First-principles data

| crystal | symmetry | method | states at the Fermi level [per eV per atom] |
|---|---|---|---|
| La5Ge3Se | P6_3/mcm | DFT (r2SCAN) | 0.56 |
| Mn8ZrSc3 | P1 | DFT (r2SCAN) | 0.81 |